- monoclinic hafnium oxide, substitutional tin on the hafnium site neighboring hydrogen at an interstitial site, charge 0, spin 1/2, about C1 symmetry, nucleus: O with 3 Hf at 2.12 to 2.20 Å and 1 Sn at 2.24 Å, 2.24 Å from the atom with the most spin: PBEsol on HSE06 geometries (remark: this charge is never the stable one) Fermi contact hyperfine coupling a_iso of ¹⁷O -89.2 MHz, anisotropic part b of the ¹⁷O hyperfine interaction (A∥ = a_iso + 2b) -12.1 MHz, oxygen-17 quadrupole coupling constant (QCC) -1.24 MHz, site spin magnetisation (Voronoi-cell integration) 0.093 electrons
- bixbyite indium oxide, substitutional zinc on the indium site, charge +1, spin 1, on the In site with 6 O at a mean 2.19 Å, about C2 symmetry, nucleus: O with 3 In at 2.16 to 2.27 Å, with the most spin, mean of 2 alike: PBEsol on HSE06 geometries (remark: a lower, rearranged state exists) Fermi contact hyperfine coupling a_iso of ¹⁷O -11.1 MHz, anisotropic part b of the ¹⁷O hyperfine interaction (A∥ = a_iso + 2b) -39.5 MHz, oxygen-17 quadrupole coupling constant (QCC) -6.80 MHz, site spin magnetisation (Voronoi-cell integration) 0.537 electrons
- low quartz (silica), sodium at an interstitial site, charge 0, spin 1/2, about C1 symmetry, nucleus: O with 2 Si at 1.60 to 1.76 Å and 1 Na at 2.42 Å, 1.76 Å from the atom with the most spin: PBEsol on HSE06 geometries (remark: this charge is never the stable one) Fermi contact hyperfine coupling a_iso of ¹⁷O -123 MHz, anisotropic part b of the ¹⁷O hyperfine interaction (A∥ = a_iso + 2b) -17.0 MHz, oxygen-17 quadrupole coupling constant (QCC) -3.83 MHz, site spin magnetisation (Voronoi-cell integration) 0.128 electrons
- α-alumina in R-3c, substitutional iron on the aluminum site, charge +1, spin 1, about C1 symmetry, nucleus: O with 3 Al at 1.88 to 2.02 Å and 1 Fe at 1.90 Å, 1.9 Å from the atom with the most spin: HSE06 Fermi contact hyperfine coupling a_iso of ¹⁷O -1.04 MHz, anisotropic part b of the ¹⁷O hyperfine interaction (A∥ = a_iso + 2b) 3.91 MHz, oxygen-17 quadrupole coupling constant (QCC) -4.33 MHz, EFG asymmetry parameter η 0.65, site spin magnetisation (Voronoi-cell integration) -0.015 electrons, p-orbital spin population in the atom's PAW sphere -0.018 electrons
- IGZO (InGaZnO4) in P2/m, substitutional tungsten on the indium site neighboring a gallium vacancy, Ga and Zn ordered in rows, charge +2, spin 1, on the In site with 6 O at a mean 2.19 Å, about C1 symmetry, nucleus: O with 2 Zn at 1.96 to 1.97 Å and 1 Ga at 2.16 Å, with the most spin: PBEsol on HSE06 geometries Fermi contact hyperfine coupling a_iso of ¹⁷O -11.2 MHz, anisotropic part b of the ¹⁷O hyperfine interaction (A∥ = a_iso + 2b) -44.4 MHz, oxygen-17 quadrupole coupling constant (QCC) -8.52 MHz, site spin magnetisation (Voronoi-cell integration) 0.617 electrons
- zircon-type hafnium silicate, hydrogen at an interstitial site, charge 0, spin 1/2, about C2 symmetry, nucleus: O with 1 Si at 1.63 Å and 2 Hf at 2.12 to 2.26 Å, 2.49 Å from the atom with the most spin, mean of 2 alike: DD-PBE0 on HSE06 geometries (remark: this charge is never the stable one) Fermi contact hyperfine coupling a_iso of ¹⁷O -5.85 MHz, anisotropic part b of the ¹⁷O hyperfine interaction (A∥ = a_iso + 2b) -2.74 MHz, site spin magnetisation (Voronoi-cell integration) 0.014 electrons
- sinoite (disilicon dinitride oxide), nitrogen vacancy neighboring a silicon vacancy, charge +1, spin 1, about C1 symmetry, nucleus: O with 2 Si at 1.61 to 1.65 Å, 6.53 Å from the atom with the most spin: HSE06 Fermi contact hyperfine coupling a_iso of ¹⁷O -7.67 MHz, anisotropic part b of the ¹⁷O hyperfine interaction (A∥ = a_iso + 2b) -1.55 MHz, oxygen-17 quadrupole coupling constant (QCC) -5.76 MHz, EFG asymmetry parameter η 0.06, site spin magnetisation (Voronoi-cell integration) 0.017 electrons, PAW-sphere s spin population of the atom 0.002 electrons
- monoclinic zirconia, substitutional silicon on the zirconium site, charge -1, spin 1/2, about C1 symmetry, nucleus: O with 3 Zr at 2.06 to 2.17 Å, 2.82 Å from the atom with the most spin: PBEsol on HSE06 geometries Fermi contact hyperfine coupling a_iso of ¹⁷O -23.7 MHz, anisotropic part b of the ¹⁷O hyperfine interaction (A∥ = a_iso + 2b) -2.09 MHz, oxygen-17 quadrupole coupling constant (QCC) -1.02 MHz, site spin magnetisation (Voronoi-cell integration) 0.032 electrons
- β-Si3N4 in P63/m, O on N's site, charge -2, spin 1/2, on the N site with 3 Si at a mean 1.74 Å, about C1 symmetry, nucleus: O with 2 Si at 1.65 to 1.68 Å, part of the defect, 1.65 Å from the atom with the most spin: DD-PBE0 on HSE06 geometries (remark: this charge is never the stable one) Fermi contact hyperfine coupling a_iso of ¹⁷O -6.43 MHz, anisotropic part b of the ¹⁷O hyperfine interaction (A∥ = a_iso + 2b) -7.96 MHz, oxygen-17 quadrupole coupling constant (QCC) -2.83 MHz, site spin magnetisation (Voronoi-cell integration) 0.051 electrons
- tetragonal strontium titanate in I4/mcm, titanium vacancy, charge -3, spin 1/2, about C1 symmetry, nucleus: O with 2 Ti at 1.90 to 2.06 Å and 3 Sr at 2.68 to 2.83 Å, 5.12 Å from the atom with the most spin: HSE06 (remark: this charge is never the stable one; some of the distortion may be the host's own) Fermi contact hyperfine coupling a_iso of ¹⁷O -3.12 MHz, anisotropic part b of the ¹⁷O hyperfine interaction (A∥ = a_iso + 2b) -3.03 MHz, oxygen-17 quadrupole coupling constant (QCC) -1.02 MHz, EFG asymmetry parameter η 0.61, site spin magnetisation (Voronoi-cell integration) 0.018 electrons, PAW-sphere s spin population of the atom 0.001 electrons